Simulation summary

Formula, Symmetry, System, Method, Energy of formation [eV per atom], expt.
antifluorite dimagnesium plumbide, -, -, LAK, -0.03, formation enthalpy = -12.6 kcal/mol
C14 HfAl2, P63/mmc, -, hybrid DFT (HSE06), -0.50, -
LaOs2, P63/mmc, on the r2SCAN structure, RPA, 0.02, -
hexagonal AlCe₃, -, -, BEEF-vdW, -0.20, formation enthalpy = -22 kcal/mol (298 K)
monoclinic chromous sulfide, C2/c, -, BEEF-vdW, -0.59, "formation enthalpy = -155.6 kJ/mol, or -0.8063 eV/atom (monoclinic, 298 K)"
alpha-pentatantalum trisilicide, -, -, r2SCANh, -0.73, formation enthalpy = -335 kJ/mol (298 K)
cubic CoSe2, Pa-3, -, rVV10, -0.23, "formation enthalpy = -92.5 kJ/mol (298.15 K, from cell measurements at 343 to 431 K, electrochemical cell)"
CaCl2-type calcium dibromide, Pnnm, -, BEEF-vdW, -2.12, formation enthalpy = -682.8 kJ/mol
cubic AlAu₂Hf, Fm3̄m, -, revTPSS, -0.50, -
tetragonal mercury monochloride, I4/mmm, -, "r2SCAN+rVV10, corrected for spin-orbit coupling", -0.73, formation enthalpy = -265.4 kJ/mol for Hg2Cl2 (298 K)
zircon-type terbium orthovanadate, -, -, DFT-PBE, -3.04, -
orthorhombic lithium caesium sulphate, Pnma, -, DFT (r2SCAN), -2.06, -